the Al0.1875Ga0.8125N–In0.0625Al0.9375N heterointerface, coherently strained to (0001)-oriented Al0.1875Ga0.8125N was studied in HSE06 + spin-orbit coupling, where its barrier height for electrons going from Al0.1875Ga0.8125N to In0.0625Al0.9375N equals 0.744 eV, its theoretical E_g(Al0.1875Ga0.8125N) equals 3.60 eV and its theoretical E_g(In0.0625Al0.9375N) equals 4.81 eV.
the InAs–Al0.4375Ga0.5625As0.125Sb0.875 heterointerface, coherently strained to (001)-oriented InP was studied in HSE06 + spin-orbit coupling, where its barrier height for electrons going from InAs to Al0.4375Ga0.5625As0.125Sb0.875 equals 1.11 eV, its barrier height for holes going from InAs to Al0.4375Ga0.5625As0.125Sb0.875 equals -0.444 eV, its theoretical E_g(InAs) equals 0.319 eV and its theoretical E_g(Al0.4375Ga0.5625As0.125Sb0.875) equals 0.989 eV.
the GaSb–In0.5625Al0.4375As heterointerface, coherently strained to (110)-oriented In0.5625Ga0.4375As was studied in HSE06 + spin-orbit coupling, where its barrier height for electrons going from GaSb to In0.5625Al0.4375As equals -0.248 eV, its barrier height for holes going from GaSb to In0.5625Al0.4375As equals 1.13 eV, its theoretical E_g(GaSb) equals 0.412 eV and its theoretical E_g(In0.5625Al0.4375As) equals 1.29 eV.
the Zn0.6875Cd0.3125Se–MgS heterointerface, coherently strained to (001)-oriented Zn0.75Cd0.25Se was studied in HSE06 + spin-orbit coupling, where its barrier height for electrons going from Zn0.6875Cd0.3125Se to MgS equals 0.930 eV, its barrier height for holes going from Zn0.6875Cd0.3125Se to MgS equals 1.56 eV, its theoretical E_g(Zn0.6875Cd0.3125Se) equals 1.91 eV and its theoretical E_g(MgS) equals 4.40 eV.
Within HSE06 + spin-orbit coupling, the In0.9375Al0.0625As–AlSb heterointerface, coherently strained to (110)-oriented In0.125Al0.875Sb is found to have a barrier height for electrons going from In0.9375Al0.0625As to AlSb of 1.57 eV, a barrier height for holes going from In0.9375Al0.0625As to AlSb of -0.149 eV, a theoretical E_g(In0.9375Al0.0625As) of 0.0907 eV and a theoretical E_g(AlSb) of 1.51 eV.
the In0.4375Ga0.5625As0.4375Sb0.5625–In0.1875Al0.8125As0.25Sb0.75 heterointerface, coherently strained to (001)-oriented InAs was studied in HSE06 + spin-orbit coupling, where its barrier height for electrons going from In0.4375Ga0.5625As0.4375Sb0.5625 to In0.1875Al0.8125As0.25Sb0.75 equals 0.886 eV, its barrier height for holes going from In0.4375Ga0.5625As0.4375Sb0.5625 to In0.1875Al0.8125As0.25Sb0.75 equals 0.268 eV, its theoretical E_g(In0.4375Ga0.5625As0.4375Sb0.5625) equals 0.307 eV and its theoretical E_g(In0.1875Al0.8125As0.25Sb0.75) equals 1.46 eV.
Within HSE06 + spin-orbit coupling, the Si0.28125Ge0.71875–Si0.71875Ge0.28125 heterointerface, coherently strained to (001)-oriented Si0.75Ge0.25 is found to have a barrier height for electrons going from Si0.28125Ge0.71875 to Si0.71875Ge0.28125 of -0.190 eV, a barrier height for holes going from Si0.28125Ge0.71875 to Si0.71875Ge0.28125 of 0.455 eV, a theoretical E_g(Si0.28125Ge0.71875) of 0.750 eV and a theoretical E_g(Si0.71875Ge0.28125) of 1.02 eV.
the β-Al0.25Ga1.75O3–β-AlIn0.25Ga0.75O3 heterointerface, coherently strained to (−201)-oriented β-Al0.25Ga1.75O3 was studied in a dielectric-dependent hybrid + spin-orbit coupling, where its barrier height for electrons going from β-Al0.25Ga1.75O3 to β-AlIn0.25Ga0.75O3 equals 0.449 eV, its theoretical E_g(β-Al0.25Ga1.75O3) equals 5.31 eV and its theoretical E_g(β-AlIn0.25Ga0.75O3) equals 5.78 eV.
the In0.625Ga0.375As0.875P0.125–In0.25Al0.75As heterointerface, coherently strained to (001)-oriented InP was studied in HSE06 + spin-orbit coupling, where its barrier height for electrons going from In0.625Ga0.375As0.875P0.125 to In0.25Al0.75As equals 0.814 eV, its barrier height for holes going from In0.625Ga0.375As0.875P0.125 to In0.25Al0.75As equals 0.280 eV, its theoretical E_g(In0.625Ga0.375As0.875P0.125) equals 0.659 eV and its theoretical E_g(In0.25Al0.75As) equals 1.75 eV.
Within HSE06 + spin-orbit coupling, the Ge0.875Sn0.125–Si heterointerface, coherently strained to (001)-oriented Si0.03Ge0.97 is found to have a barrier height for electrons going from Ge0.875Sn0.125 to Si of -0.686 eV, a barrier height for holes going from Ge0.875Sn0.125 to Si of 0.792 eV and a theoretical E_g(Si) of 0.486 eV.
the In0.1875Ga0.8125Sb–In0.25Al0.75As heterointerface, coherently strained to (110)-oriented In0.725Ga0.275As was studied in HSE06 + spin-orbit coupling, where its barrier height for electrons going from In0.1875Ga0.8125Sb to In0.25Al0.75As equals -0.0854 eV, its barrier height for holes going from In0.1875Ga0.8125Sb to In0.25Al0.75As equals 1.14 eV, its theoretical E_g(In0.1875Ga0.8125Sb) equals 0.361 eV and its theoretical E_g(In0.25Al0.75As) equals 1.42 eV.
Hg0.625Zn0.375S0.8125Te0.1875/Zn0.0625Cd0.5Mg0.4375S on Zn0.0625Cd0.9375S(001) was studied in HSE06 + spin-orbit coupling, where its barrier height for electrons going from Hg0.625Zn0.375S0.8125Te0.1875 to Zn0.0625Cd0.5Mg0.4375S equals 1.03 eV, its barrier height for holes going from Hg0.625Zn0.375S0.8125Te0.1875 to Zn0.0625Cd0.5Mg0.4375S equals 1.06 eV, its theoretical E_g(Hg0.625Zn0.375S0.8125Te0.1875) equals 0.883 eV and its theoretical E_g(Zn0.0625Cd0.5Mg0.4375S) equals 2.97 eV.